Simulation summary

formula	symmetry	case	method	calculated band gap E_g [eV]
Cu7Al3	C2/m	(100) facet, 19.2 Å thick	HSE06	0.0
In2SnS	I-42d	(110) facet, 6.6 Å thick	HSE03+SOC	0.6
Fe2Ni5	C2/c	-	HSE12s	0.0
CsRbBr2F2	I4mm	-	r2SCAN	2.7